Relaxed structures from a DFT study of interstitial H near the interface of Al2O3 on As-terminated GaAs(001)

They can include metastable forms and reference structures, such as a clean host or a free molecule. Learned potentials proposed many of the starting structures, and made any amorphous part.

A periodic cell (Al56As56Ga48H5O78, net moment 1 μB), relaxed in HSE06:
243
Lattice="11.3358 0 0 0 11.3358 0 -0.0883 -0.3394 31.3893" pbc="T T T"
As 9.661 3.435 0.011
As 1.095 6.503 0.235
As 3.642 3.517 0.251
As 7.545 7.26 0.283
As 1.08 0.482 0.396
H 0.04 5.448 0.519
As 10.292 10.065 0.474
As 4.931 10.147 0.702
As 6.604 0.586 0.888
Ga 8.594 5.249 1.34
Ga 11.269 2.485 1.527
Ga 5.418 2.668 1.706
Ga 2.721 5.285 1.652
Ga 11.324 8.132 1.69
Ga 5.931 8.163 1.838
Ga 2.879 11.07 1.838
Ga 8.605 10.912 2.01
As 7.112 3.948 2.965
As 4.256 6.742 3.019
As 1.349 3.85 3.121
As 9.874 6.677 3.06
As 1.491 9.496 3.14
As 9.981 1.157 3.221
As 4.209 1.176 3.289
As 7.166 9.537 3.419
Ga 5.674 5.302 4.426
Ga 8.467 2.556 4.518
Ga 11.298 5.302 4.504
Ga 0.069 10.973 4.526
Ga 2.749 2.544 4.645
Ga 8.585 8.037 4.649
Ga 2.867 8.086 4.553
Ga 5.656 11.032 4.642
As 1.401 1.051 6.043
As 7.097 1.126 6.005
As 9.887 3.924 5.994
As 4.258 3.954 5.976
As 7.066 6.647 5.975
As 1.423 6.687 5.966
As 10.01 9.545 5.974
As 4.226 9.566 6.004
Ga 5.62 8.071 7.327
Ga 8.601 11.036 7.316
Ga 5.676 2.548 7.402
Ga 11.295 2.482 7.407
Ga 2.833 5.326 7.422
Ga 8.486 5.297 7.436
Ga 0.05 8.126 7.397
Ga 2.809 10.96 7.448
As 7.302 9.359 8.603
As 4.206 1.146 8.82
As 1.388 3.904 8.832
As 9.946 6.72 8.822
As 9.903 1.076 8.873
As 7.056 3.923 8.877
As 4.233 6.76 8.863
As 1.395 9.553 8.867
H 6.401 10.244 9.466
Ga 2.783 2.531 10.285
Ga 8.477 2.514 10.269
Ga -0.016 5.308 10.264
Ga 5.652 5.359 10.281
Ga 8.572 8.084 10.3
Ga 2.799 8.16 10.283
Ga -0.026 10.964 10.276
Ga 5.366 0.025 10.604
As 1.393 1.049 11.672
As 4.229 3.963 11.694
As 9.847 3.96 11.703
As 1.389 6.719 11.705
As 7.088 6.748 11.72
As 4.192 9.594 11.736
As 9.872 9.578 11.726
As 7.13 1.142 11.807
Ga 11.251 2.462 13.009
Ga 5.68 2.63 13.144
Ga 11.26 8.095 13.108
Ga 5.714 8.234 13.092
Ga 2.803 5.332 13.163
Ga 8.453 5.346 13.242
Ga 2.792 11.03 13.184
Ga 8.499 10.967 13.246
As 1.355 3.788 14.431
As 9.954 1.106 14.549
As 4.255 1.21 14.489
As 4.298 6.834 14.492
As 1.357 9.501 14.482
As 7.034 9.556 14.645
As 7.044 3.928 14.707
As 9.901 6.749 14.671
Ga 5.656 -0.173 15.923
Ga 11.221 5.054 15.905
Ga 2.838 8.196 15.918
Ga 0.096 10.988 15.932
Ga 2.787 2.515 15.993
Ga 5.49 5.346 16.038
Ga 8.531 2.442 16.097
Ga 8.542 8.237 16.156
As 1.926 6.087 16.985
As 3.687 10.228 17.158
As 9.537 10.194 17.166
As 1.856 0.626 17.397
As 3.687 4.377 17.428
As 10.134 3.602 17.505
As 7.052 6.695 17.525
As 7.025 1.057 17.554
H 5.932 2.151 17.703
H 1.474 6.371 18.396
Al 8.697 5.204 18.609
Al 10.006 9.849 19.44
Al 4.213 10.262 19.52
O 9.725 6.108 19.713
Al 6.365 7.394 19.744
O 10.867 8.335 19.957
O 5.028 8.722 20.012
O 5.291 0.288 20.103
O 8.369 10.131 20.124
O 8.179 4.327 20.156
O 2.541 10.3 20.179
Al 7.246 0.125 20.33
O 2.704 1.975 20.283
O 2.199 7.473 20.251
O 5.461 3.245 20.432
Al 1.155 9.067 20.411
O 0.041 10.651 20.424
Al 1.456 0.563 20.456
O 5.096 6.256 20.46
O 8.236 1.597 20.576
Al 4.422 1.793 20.593
O 0.238 1.955 20.627
O 0.341 4.623 20.644
Al 3.907 7.549 20.719
Al 7.232 3.067 20.829
O 2.825 4.668 20.83
Al 1.533 5.894 20.831
O 7.721 7.743 20.802
Al 9.873 4.757 20.949
Al 9.571 7.419 20.933
Al 1.512 3.254 20.977
Al 4.575 4.693 21.151
Al 9.966 1.657 21.311
Al 7.847 9.23 21.879
O 9.671 3.266 22.078
O 9.582 8.903 22.146
O 7.192 10.916 22.135
O 9.722 6.057 22.189
O 1.032 9.042 22.182
O 1.755 0.619 22.309
O 4.378 1.707 22.358
O 3.737 7.726 22.449
Al 10.907 10.117 22.414
O 10.127 0.396 22.51
O 1.31 6.359 22.538
O 6.995 2.909 22.6
O 1.454 3.435 22.916
O 4.838 4.534 22.86
O 4.135 10.253 22.917
Al 3.393 0.395 23.042
Al 2.048 7.909 23.039
O 6.652 8.523 23.166
Al 4.912 8.819 23.277
Al 8.551 3.061 23.434
Al 5.434 2.611 23.452
Al 1.322 1.79 23.609
Al 1.293 5.052 23.737
Al 7.503 0.225 23.766
Al 9.523 5.936 23.92
O 8.624 1.546 24.241
O 11.18 10.318 24.209
O 5.997 0.941 24.355
O 8.47 4.515 24.367
O 2.73 1.129 24.511
O 8.743 7.401 24.455
Al 10.029 0.401 24.573
O -0.055 1.782 24.647
Al 4.589 5.061 24.597
O 2.749 5.604 24.6
O 8.64 10.41 24.567
O 11.082 5.366 24.667
O 2.038 8.49 24.683
Al 6.718 7.674 24.819
O 4.941 3.327 24.948
O 4.905 8.256 24.942
O 6.27 5.944 25.015
Al 9.104 8.887 25.354
Al 0.757 9.517 25.427
Al 7.483 4.906 25.836
Al 3.459 9.016 25.821
O 4.232 10.606 25.944
Al 5.59 0.376 25.99
Al 2.841 0.553 26.206
O 7.549 8.517 26.253
O 10.71 8.748 26.313
Al -0.048 1.964 26.444
Al 2.729 6.032 26.397
O 1.906 10.346 26.399
O 10.278 0.485 26.521
O 4.151 5.046 26.48
Al 10.81 5.123 26.515
O 8.974 5.625 26.598
Al 4.727 3.393 26.724
O 4.453 1.529 26.822
O 1.694 1.887 26.801
O 6.975 0.068 26.9
O 6.55 3.835 26.945
O 10.588 3.464 26.971
O 1.134 5.608 26.961
O 3.156 7.686 26.969
Al 7.682 8.379 27.975
Al 11.087 8.68 28.147
Al 10.305 0.275 28.301
O 3.746 3.157 28.405
Al 8.819 5.654 28.379
Al 1.736 2.362 28.546
O 7.395 6.715 28.47
Al 6.93 0.142 28.614
O 10.542 5.517 28.62
O 9.362 8.593 28.612
Al 4.445 1.403 28.726
O 11.191 1.752 28.676
Al 6.808 3.573 28.717
O 1.031 7.62 28.69
O 0.196 10.332 28.689
Al 2.956 7.712 28.766
O 8.471 4.026 28.873
Al 1.04 5.737 28.905
O 5.141 -0.225 28.977
O 2.675 0.882 28.986
O 6.233 1.935 28.963
Al 10.538 3.522 29.038
O 8.754 -0.033 29.101
O 1.052 3.884 29.122
O 2.903 5.893 29.054
O 7.02 9.497 29.182
O 4.829 7.764 29.285
O 5.65 4.844 29.369
O 2.971 9.431 29.367
Al 3.898 4.489 29.619
Al 1.782 10.754 29.557
Al 6.089 6.546 29.734
Al 4.818 9.532 29.696
Al 8.696 9.676 29.992
H 6.899 0.446 30.829

A periodic cell (Al56As56Ga48H5O78, charge +1), relaxed in HSE06:
243
Lattice="11.3358 0 0 0 11.3358 0 -0.0883 -0.3394 31.3893" pbc="T T T"
As 9.616 3.486 0.018
As 1.093 6.525 0.244
As 3.614 3.533 0.257
As 7.551 7.35 0.293
As 0.857 0.412 0.365
H 0.03 5.473 0.514
As 10.325 10.049 0.543
As 4.851 10.18 0.724
As 6.549 0.603 0.903
Ga 8.58 5.311 1.362
Ga 11.162 2.546 1.59
Ga 5.376 2.704 1.729
Ga 2.698 5.295 1.662
Ga 0.029 8.084 1.78
Ga 5.895 8.205 1.847
Ga 2.746 11.038 1.865
Ga 8.563 10.962 2.053
As 7.073 4.001 2.975
As 4.226 6.776 3.01
As 1.309 3.876 3.13
As 9.831 6.702 3.103
As 1.428 9.504 3.229
As 4.121 1.186 3.26
As 9.926 1.189 3.261
As 7.135 9.561 3.433
Ga 5.65 5.377 4.442
Ga 8.408 2.599 4.545
Ga 11.262 5.317 4.536
Ga 2.704 2.565 4.647
Ga 2.859 8.088 4.59
Ga 11.311 10.99 4.59
Ga 5.598 11.063 4.633
Ga 8.542 8.067 4.698
As 4.208 4.019 5.934
As 1.342 1.08 6.038
As 7.048 1.14 6.005
As 9.846 3.947 6.013
As 1.384 6.709 5.982
As 7.022 6.703 6.031
As 4.219 9.572 6.015
As 9.926 9.573 6.044
Ga 5.653 2.64 7.325
Ga 11.254 2.504 7.43
Ga 2.796 5.347 7.437
Ga 0.009 8.145 7.425
Ga 5.621 8.151 7.436
Ga 2.733 10.937 7.395
Ga 8.489 11.035 7.416
Ga 8.449 5.323 7.463
As 4.02 1.32 8.623
As 1.348 3.929 8.844
As 9.905 6.745 8.839
As 7.112 9.54 8.83
As 9.888 1.076 8.878
As 7.037 3.912 8.886
As 4.218 6.751 8.87
As 1.388 9.546 8.883
H 5.033 0.551 9.47
Ga 8.474 2.494 10.283
Ga 2.735 2.569 10.328
Ga 11.28 5.329 10.281
Ga 5.647 5.358 10.293
Ga 2.8 8.133 10.299
Ga 8.523 8.126 10.29
Ga 11.294 10.957 10.286
Ga 5.973 10.708 10.61
As 1.389 1.033 11.675
As 4.236 3.949 11.7
As 9.835 3.949 11.711
As 1.383 6.703 11.716
As 7.091 6.737 11.725
As 4.198 9.563 11.742
As 9.877 9.559 11.736
As 7.152 1.099 11.814
Ga 11.25 2.451 13.015
Ga 5.67 2.573 13.131
Ga 11.266 8.082 13.121
Ga 5.697 8.184 13.118
Ga 2.804 5.312 13.174
Ga 2.824 11.032 13.177
Ga 8.448 5.33 13.252
Ga 8.541 10.962 13.274
As 1.358 3.77 14.436
As 4.261 1.19 14.506
As 4.294 6.796 14.518
As 1.383 9.491 14.468
As 9.981 1.097 14.574
As 7.043 9.535 14.635
As 7.04 3.889 14.692
As 9.904 6.733 14.673
Ga 11.224 5.039 15.909
Ga 2.839 8.179 15.927
Ga 0.121 10.963 15.935
Ga 5.671 11.133 15.925
Ga 2.788 2.499 16.003
Ga 5.498 5.305 16.047
Ga 8.536 2.429 16.103
Ga 8.545 8.22 16.155
As 1.927 6.068 16.992
As 3.701 10.206 17.158
As 9.551 10.175 17.156
As 1.87 0.604 17.404
As 3.687 4.354 17.439
As 10.141 3.587 17.507
As 7.058 6.675 17.517
As 7.036 1.033 17.554
H 5.939 2.122 17.706
H 1.466 6.344 18.402
Al 8.709 5.198 18.602
Al 10.027 9.839 19.43
Al 4.236 10.249 19.516
O 9.741 6.103 19.702
Al 6.387 7.382 19.739
O 10.889 8.328 19.952
O 5.053 8.712 20.011
O 5.309 0.277 20.098
O 8.394 10.125 20.122
O 8.193 4.324 20.151
O 2.223 7.471 20.243
O 2.563 10.293 20.173
Al 7.265 0.118 20.316
O 2.725 1.972 20.272
Al 1.478 0.557 20.434
O 5.478 3.235 20.425
Al 1.179 9.06 20.402
O 0.059 10.644 20.42
O 5.12 6.244 20.458
O 8.254 1.591 20.567
Al 4.441 1.783 20.584
O 0.259 1.949 20.615
O 0.358 4.619 20.63
Al 3.931 7.537 20.712
Al 7.248 3.06 20.818
O 2.843 4.666 20.818
Al 1.551 5.892 20.812
O 7.742 7.737 20.795
Al 9.89 4.752 20.935
Al 9.59 7.414 20.924
Al 1.532 3.252 20.953
Al 4.593 4.683 21.143
Al 9.984 1.653 21.295
Al 7.87 9.226 21.868
O 9.691 3.261 22.068
O 9.604 8.896 22.144
O 7.208 10.91 22.127
O 9.739 6.05 22.179
O 1.056 9.039 22.174
O 1.779 0.609 22.292
O 4.399 1.693 22.351
O 3.763 7.713 22.443
Al 10.931 10.114 22.391
O 10.146 0.395 22.501
O 1.327 6.358 22.522
O 7.01 2.901 22.591
O 1.478 3.433 22.894
O 4.851 4.514 22.856
O 4.146 10.237 22.939
Al 3.411 0.384 23.031
Al 2.072 7.904 23.023
O 6.678 8.516 23.166
Al 4.938 8.805 23.27
Al 5.449 2.609 23.443
Al 8.567 3.056 23.418
Al 1.346 1.788 23.574
Al 1.309 5.047 23.711
Al 7.517 0.222 23.755
Al 9.535 5.927 23.904
O 8.641 1.543 24.23
O 11.206 10.324 24.191
O 6.016 0.933 24.361
O 8.487 4.505 24.363
Al 10.049 0.403 24.532
O 2.742 1.127 24.499
O 8.754 7.388 24.456
O -0.032 1.793 24.612
Al 4.604 5.049 24.59
O 2.763 5.594 24.586
O 8.661 10.411 24.56
O 11.098 5.356 24.653
O 2.062 8.48 24.674
Al 6.742 7.663 24.817
O 4.931 8.242 24.939
O 4.965 3.317 24.95
O 6.284 5.933 25.016
Al 9.12 8.884 25.334
Al 0.782 9.516 25.4
Al 7.495 4.89 25.829
Al 3.487 9.002 25.804
O 4.247 10.596 25.944
Al 5.607 0.366 25.991
Al 2.856 0.54 26.184
O 7.578 8.516 26.259
O 10.731 8.746 26.287
Al -0.016 1.978 26.388
Al 2.738 6.029 26.37
O 1.916 10.34 26.396
O 10.306 0.514 26.505
O 4.152 5.035 26.478
Al 10.824 5.114 26.487
O 8.989 5.608 26.596
Al 4.737 3.385 26.723
O 4.457 1.514 26.831
O 1.707 1.861 26.821
O 6.983 0.057 26.919
O 10.625 3.459 26.973
O 6.556 3.838 26.96
O 1.143 5.609 26.953
O 3.172 7.678 26.961
Al 7.717 8.4 27.982
Al 11.118 8.682 28.101
Al 10.331 0.313 28.271
O 3.779 3.154 28.414
Al 8.832 5.648 28.37
O 7.428 6.736 28.484
Al 6.942 0.135 28.63
Al 1.718 2.351 28.562
O 10.553 5.511 28.635
O 9.409 8.603 28.614
Al 4.45 1.399 28.731
O 11.208 1.765 28.731
Al 6.811 3.573 28.729
O 1.043 7.619 28.673
O 0.193 10.338 28.662
Al 2.96 7.708 28.751
O 8.478 4.024 28.874
Al 1.052 5.736 28.879
O 5.143 -0.238 28.987
O 6.24 1.928 28.982
Al 10.553 3.537 29.04
O 8.801 0.014 29.105
O 2.667 0.893 29.068
O 1.071 3.894 29.132
O 2.912 5.9 29.07
O 7.111 9.535 29.212
O 4.841 7.794 29.289
O 5.668 4.865 29.403
O 2.942 9.429 29.37
Al 1.753 10.747 29.539
Al 3.909 4.493 29.616
Al 6.11 6.578 29.73
Al 4.755 9.55 29.724
Al 8.798 9.729 29.942
H 6.835 0.438 30.84

A periodic cell (Al56As56Ga48H5O78, net moment 1 μB), relaxed in HSE06:
243
Lattice="11.3358 0 0 0 11.3358 0 -0.0883 -0.3394 31.3893" pbc="T T T"
As 9.621 3.471 0.025
As 1.101 6.507 0.249
As 3.623 3.518 0.257
As 7.552 7.333 0.299
As 0.859 0.398 0.375
H 0.037 5.454 0.511
As 10.329 10.032 0.549
As 4.856 10.159 0.737
As 6.555 0.582 0.915
Ga 8.579 5.291 1.38
Ga 11.158 2.532 1.613
Ga 5.377 2.681 1.745
Ga 2.702 5.274 1.679
Ga 0.034 8.065 1.791
Ga 5.897 8.177 1.868
Ga 2.75 11.02 1.88
Ga 8.571 10.94 2.074
As 7.075 3.975 2.989
As 4.232 6.742 3.034
As 1.314 3.854 3.144
As 9.837 6.681 3.111
As 1.435 9.481 3.237
As 4.121 1.168 3.274
As 9.933 1.167 3.284
As 7.137 9.539 3.446
Ga 5.646 5.329 4.482
Ga 8.403 2.572 4.574
Ga 11.265 5.295 4.556
Ga 2.864 8.07 4.611
Ga -0.006 10.97 4.62
Ga 2.707 2.547 4.678
Ga 8.548 8.045 4.714
Ga 5.599 11.041 4.658
As 7.042 1.12 6.03
As 9.849 3.924 6.03
As 4.22 3.963 5.985
As 1.389 6.685 5.998
As 7.026 6.675 6.037
As 4.212 9.557 6.034
As 1.36 1.058 6.07
As 9.934 9.552 6.052
Ga 5.608 2.533 7.431
Ga 0.011 8.126 7.44
Ga 5.636 8.137 7.441
Ga 8.467 10.987 7.438
Ga 11.255 2.477 7.457
Ga 2.804 5.322 7.457
Ga 8.448 5.301 7.484
Ga 2.777 10.956 7.462
As 4.172 1.11 8.838
As 7.082 9.527 8.849
As 9.863 1.06 8.89
As 1.37 3.892 8.859
As 7.029 3.896 8.897
As 9.902 6.733 8.854
As 4.212 6.752 8.879
As 1.385 9.536 8.888
H 6.59 0.93 9.071
Ga 5.753 11.087 10.225
Ga 2.779 2.503 10.313
Ga 8.445 2.476 10.32
Ga 11.3 5.317 10.284
Ga 5.641 5.351 10.296
Ga 8.496 8.13 10.291
Ga 2.823 8.17 10.326
Ga 11.288 10.952 10.288
As 4.271 9.655 11.65
As 1.379 1.031 11.683
As 4.227 3.941 11.704
As 9.839 3.951 11.711
As 1.391 6.714 11.713
As 7.083 6.734 11.732
As 9.863 9.557 11.737
As 7.105 1.075 11.814
Ga 11.245 2.454 13.018
Ga 5.681 2.578 13.127
Ga 11.263 8.087 13.113
Ga 5.688 8.243 13.057
Ga 2.846 11.011 13.131
Ga 2.803 5.318 13.168
Ga 8.449 5.331 13.248
Ga 8.506 10.968 13.25
As 1.357 3.773 14.44
As 4.255 1.191 14.498
As 4.301 6.828 14.485
As 1.389 9.501 14.454
As 9.962 1.095 14.565
As 7.034 9.535 14.633
As 7.04 3.895 14.7
As 9.905 6.735 14.674
Ga 11.223 5.042 15.91
Ga 2.835 8.18 15.906
Ga 0.122 10.972 15.917
Ga 5.661 11.135 15.918
Ga 2.793 2.5 15.998
Ga 5.492 5.327 16.02
Ga 8.537 2.431 16.105
Ga 8.539 8.226 16.141
As 1.93 6.072 16.991
As 3.691 10.206 17.156
As 9.561 10.172 17.151
As 1.864 0.606 17.41
As 3.695 4.366 17.427
As 10.137 3.593 17.517
As 7.055 6.683 17.517
As 7.036 1.023 17.564
H 5.941 2.109 17.74
H 1.475 6.347 18.406
Al 8.705 5.206 18.6
Al 10.032 9.839 19.42
Al 4.233 10.253 19.505
O 9.737 6.111 19.706
Al 6.39 7.387 19.734
O 10.893 8.33 19.961
O 5.054 8.719 20.015
O 5.301 0.279 20.098
O 8.403 10.128 20.125
O 8.189 4.333 20.16
O 2.566 10.297 20.181
Al 7.27 0.126 20.282
O 2.725 1.982 20.276
O 2.226 7.478 20.25
Al 1.478 0.563 20.418
O 5.478 3.239 20.431
Al 1.182 9.067 20.404
O 0.059 10.648 20.424
O 5.122 6.25 20.465
O 8.258 1.598 20.568
Al 4.441 1.786 20.583
O 0.259 1.955 20.616
O 0.358 4.626 20.635
Al 3.935 7.544 20.713
Al 7.248 3.063 20.818
O 2.843 4.672 20.823
Al 1.551 5.898 20.81
O 7.74 7.744 20.8
Al 9.887 4.757 20.933
Al 9.589 7.42 20.927
Al 1.532 3.258 20.954
Al 4.593 4.688 21.143
Al 9.985 1.658 21.293
Al 7.872 9.24 21.86
O 9.693 3.266 22.071
O 7.207 10.919 22.117
O 9.74 6.054 22.183
O 9.603 8.902 22.15
O 1.057 9.044 22.177
O 1.776 0.615 22.289
O 4.4 1.694 22.352
O 3.766 7.718 22.446
Al 10.931 10.121 22.387
O 10.146 0.402 22.504
O 1.329 6.361 22.524
O 7.01 2.903 22.593
O 1.476 3.436 22.898
O 4.851 4.517 22.858
Al 3.406 0.387 23.027
Al 2.074 7.909 23.022
O 4.138 10.238 22.96
O 6.681 8.527 23.171
Al 4.941 8.809 23.274
Al 5.449 2.608 23.444
Al 8.567 3.059 23.418
Al 1.344 1.79 23.574
Al 7.518 0.225 23.746
Al 1.309 5.051 23.713
Al 9.537 5.929 23.908
O 8.641 1.547 24.231
O 11.204 10.326 24.191
O 6.019 0.934 24.364
O 8.487 4.507 24.367
Al 10.049 0.406 24.534
O 2.741 1.129 24.499
O 8.755 7.389 24.46
O -0.031 1.793 24.617
Al 4.604 5.049 24.592
O 2.763 5.593 24.591
O 8.659 10.416 24.56
O 11.098 5.36 24.658
O 2.061 8.479 24.675
Al 6.744 7.666 24.819
O 4.932 8.242 24.942
O 4.965 3.317 24.952
O 6.286 5.935 25.019
Al 9.121 8.889 25.334
Al 0.782 9.517 25.398
Al 7.496 4.891 25.834
Al 3.486 9.004 25.805
Al 5.612 0.366 25.996
O 4.25 10.596 25.95
Al 2.859 0.541 26.184
O 7.579 8.519 26.261
O 10.731 8.748 26.288
Al -0.015 1.976 26.396
Al 2.739 6.027 26.377
O 1.919 10.34 26.39
O 10.306 0.511 26.507
O 4.154 5.034 26.48
Al 10.825 5.114 26.496
O 8.99 5.609 26.601
Al 4.738 3.383 26.726
O 4.461 1.514 26.834
O 1.71 1.861 26.821
O 6.984 0.057 26.928
O 10.623 3.458 26.972
O 6.557 3.836 26.962
O 1.145 5.606 26.958
O 3.172 7.678 26.962
Al 7.72 8.4 27.985
Al 11.119 8.682 28.104
Al 10.332 0.31 28.275
O 3.774 3.152 28.415
Al 8.832 5.648 28.377
O 7.427 6.736 28.484
Al 6.943 0.129 28.641
Al 1.726 2.352 28.564
O 10.554 5.509 28.636
O 9.412 8.6 28.615
Al 4.451 1.397 28.74
O 11.212 1.763 28.724
Al 6.811 3.572 28.733
O 1.044 7.617 28.675
O 0.198 10.336 28.662
Al 2.963 7.707 28.754
O 8.477 4.024 28.878
Al 1.053 5.736 28.892
O 5.144 -0.24 28.996
O 6.239 1.928 28.985
O 8.805 0.009 29.109
O 2.667 0.889 29.067
Al 10.555 3.532 29.055
O 1.072 3.891 29.134
O 2.915 5.898 29.068
O 7.115 9.533 29.214
O 4.842 7.793 29.29
O 5.666 4.864 29.4
O 2.942 9.426 29.374
Al 3.909 4.488 29.625
Al 1.752 10.745 29.553
Al 6.111 6.576 29.736
Al 4.753 9.547 29.737
Al 8.8 9.724 29.953
H 6.844 0.414 30.849
